{"formula": "interstitial Co in amorphous Si3N4", "case": "Fermi energy at midgap", "xc": "HSE06 on r2SCAN geometries", "remark": "not checked against measurements; a learned potential made the glass; the guest binds to a flaw of the glass in some cells", "most stable charge state [e]": 1}
{"formula": "interstitial Y in amorphous InGaZnO4", "case": "Fermi energy at midgap", "xc": "DD-PBE0 on r2SCAN geometries", "remark": "not checked against measurements; a learned potential made the glass", "most stable charge state [e]": 3}